Ta2MoSe3Te3 (space group P3m1) (at the lattice parameters of MoPt2Se3Te3) was studied in hybrid DFT (HSE06), where its DOS near EF (about ±0.2 eV) equals 0.455 states/eV per atom. Sr2InBi5 (space group Cmmm) (+6.75% shear strain between [100] and [010]) was studied in HISS (remark: doubtful: it relaxed to a cell whose proportions differ from the given one's by over 8%), where its DOS near EF (about ±0.2 eV) equals 0.429 states/eV per atom, its E_strain equals 13.73 meV per atom and its shear stress τ equals 2.090 GPa. Within MS-B86bl, CrTa7 (space group R-3m) is found to have a DOS near EF (about ±0.2 eV) of 1.174 states/eV per atom. 1T-niobium(IV) selenide (uniaxial strain ε = -1.2% along [11-20]) was studied in mBEEF, where its DOS near EF (about ±0.2 eV) equals 0.577 states/eV per atom and its Fermi velocity averaged over the Fermi surface equals 4.696 10⁵ m/s. NpSbTe (space group P4/nmm) was studied in DFT (PBEsol) (remark: doubtful), where its DOS near EF (about ±0.2 eV) equals 2.659 states/eV per atom. Pt7Co2 (space group P-31m) was studied in DFT (r2SCAN), where its DOS near EF (about ±0.2 eV) equals 0.792 states/eV per atom, its spin polarisation of the electronic states near the Fermi level equals -26.41 % and its highest spin moment of any atom equals 2.206 μB. Within DFT-LDA, GaNiPdTi (space group F-43m) is found to have a DOS near EF (about ±0.2 eV) of 0.807 states/eV per atom and a Fermi velocity averaged over the Fermi surface of 2.811 10⁵ m/s. Within PBEsol+SOC, Mn3PbGe2 (space group P6/mmm) is found to have a DOS near EF (about ±0.2 eV) of 0.480 states/eV per atom, a highest spin moment of any atom of 2.019 μB and a maximum absolute m_orb over all atomic sites of 0.020 μB.